Simulation summary

Calculations on Ni2PdAgIn2 (#38) with r2SCAN meta-GGA yield a density ρ of 8.695 g/cm³, a mean distance to the closest neighbouring atom of 2.567 Å, a lattice constant a of 4.343 Å, a lattice constant b of 5.574 Å, a c lattice constant of 8.856 Å and a mean bond length between the Pd site and its 10 nearest neighbours of 2.818 Å.
With r2SCAN meta-GGA, we obtain for Cu2InGaO4 (#187) a density ρ of 6.356 g/cm³, a mean distance to the closest neighbouring atom of 1.902 Å, a lattice constant a of 3.132 Å, a c lattice constant of 23.10 Å and a mean bond length between the In site and its 6 nearest neighbours of 2.141 Å.
Calculations on InSbSeTe2 (#5) with DFT (PBEsol) yield a density ρ of 6.218 g/cm³, a mean distance to the closest neighbouring atom of 2.752 Å, a lattice constant a of 11.28 Å, a lattice constant b of 7.270 Å, a c lattice constant of 7.436 Å and a lattice angle β of the conventional cell of 91.11 deg.
With r2SCAN meta-GGA, we obtain for ScPdNiGa (F-43m) a density ρ of 7.851 g/cm³, a mean distance to the closest neighbouring atom of 2.679 Å, a lattice constant a of 6.186 Å and a mean bond length between the Sc site and its 8 nearest neighbours of 2.679 Å.
Calculations on SrMgPd2Cd (I-4m2) with r2SCAN meta-GGA yield a density ρ of 6.497 g/cm³, a mean distance to the closest neighbouring atom of 2.821 Å, a lattice constant a of 4.311 Å, a c lattice constant of 12.03 Å and a mean bond length between the Cd site and its 4 nearest neighbours of 2.731 Å.
With DFT (PBEsol), we obtain for Li2PbSn (#216) a density ρ of 5.987 g/cm³, a mean distance to the closest neighbouring atom of 3.128 Å, a lattice constant a of 7.224 Å and a mean bond length between the Pb site and its 8 nearest neighbours of 3.128 Å.
Experimentally, YP (Fm-3m) has a density of 4.388 g/cm³ (X-ray). Calculations on YP (#63) with r2SCAN meta-GGA yield a density ρ of 4.427 g/cm³, a mean distance to the closest neighbouring atom of 2.802 Å, a lattice constant a of 3.810 Å, a lattice constant b of 11.31 Å, a c lattice constant of 4.172 Å and a mean bond length between the P site and its 2 nearest neighbours of 2.814 Å.
With DFT (PBEsol), we obtain for MoCo2Pt (#139) a density ρ of 13.58 g/cm³, a mean distance to the closest neighbouring atom of 2.584 Å, a lattice constant a of 3.751 Å, a c lattice constant of 7.108 Å and a mean bond length between the Pt site and its 12 nearest neighbours of 2.606 Å.
Calculations on TaTi5Co2 (#115) with DFT (PBEsol) yield a density ρ of 7.700 g/cm³, a mean distance to the closest neighbouring atom of 2.504 Å, a lattice constant a of 4.841 Å, a c lattice constant of 4.952 Å and a mean bond length between the Co site and its 12 nearest neighbours of 2.727 Å.
Calculations on Pb2YNbO6 (C2/m) with r2SCAN meta-GGA yield a density ρ of 7.987 g/cm³, a mean distance to the closest neighbouring atom of 2.132 Å, a lattice constant a of 10.03 Å, a lattice constant b of 5.861 Å, a c lattice constant of 5.972 Å and a lattice angle β of the conventional cell of 125.0 deg.
With r2SCAN+D3(BJ), we obtain for BiHBrI (#156) a density ρ of 6.688 g/cm³, a mean distance to the closest neighbouring atom of 2.715 Å, a lattice constant a of 3.994 Å, a c lattice constant of 29.96 Å and a mean bond length between the Bi site and its 3 nearest neighbours of 2.306 Å.
Calculations on CuPt4Ag3 (#156) with DFT (PBEsol) yield a density ρ of 16.00 g/cm³, a mean distance to the closest neighbouring atom of 2.710 Å, a lattice constant a of 2.751 Å, a c lattice constant of 18.50 Å and a mean bond length between the Cu site and its 12 nearest neighbours of 2.703 Å.
Calculations on Sc2CoAgAl4 (#38) with r2SCAN meta-GGA yield a density ρ of 4.483 g/cm³, a mean distance to the closest neighbouring atom of 2.524 Å, a lattice constant a of 6.784 Å, a lattice constant b of 4.111 Å, a c lattice constant of 9.686 Å and a mean bond length between the Co site and its 9 nearest neighbours of 2.610 Å.
Calculations on Ca8Co (#225) (+1.5% strain applied along the [110] axis) with r2SCAN meta-GGA yield a density ρ of 1.810 g/cm³, a mean distance to the closest neighbouring atom of 2.979 Å, a smallest first-neighbour distance of calcium of 2.700 Å, a maximum first-shell Ca–neighbour separation r_max of 3.999 Å and a mean lateral strain ε_lat of -0.366 %.
Experimentally, SnO2 (P42/mnm) has a density of 6950 kg/m³, or 6.95 g/cm³ (tetragonal, 293 K) and a = 4.74 Å. With DFT (PBEsol), we obtain for cassiterite (SnO2) a density ρ of 6.829 g/cm³, a mean distance to the closest neighbouring atom of 2.067 Å, a lattice constant a of 4.773 Å, a c lattice constant of 3.216 Å and a mean bond length between the Sn site and its 6 nearest neighbours of 2.071 Å.
Calculations on Pd3Se4 (#227) with r2SCAN meta-GGA yield a density ρ of 7.191 g/cm³, a mean distance to the closest neighbouring atom of 2.488 Å, a lattice constant a of 10.55 Å and a mean distance between the Pd site and its first-shell neighbors of 2.518 Å.